DFT results

SnSr$_2$O$_4$ [P4$_2$/ncm]; DFT-r2SCAN; ε$_∞$ (polaron model input) 3.64; total (electronic + ionic) dielectric constant used for polaron modeling 14.4; v$_{sat}$ (textbook estimate) 1.20 10⁵ m/s